Simulation summary

C1 Hf3 N2 Zr1 (R3m, #160), +4.5% strain along [11-20], no Poisson relaxation; GGA-PBEsol; mean distance to the nearest neighbour 2.234 Å; shortest distance from C to its first shell of neighbours 2.229 Å; longest distance from C to its first shell of neighbours 2.331 Å
Bi1 O3 Ti1 (P63/mmc, #194), in the unit cell of GdTiO3; GGA-PBEsol; mean distance to the nearest neighbour 2.005 Å; mean distance from the Bi site to its 6 nearest neighbours 2.307 Å